DFT results

[DFT-HSE06] KNaTe (P4/nmm): calculated Eg^dir = 2.863 eV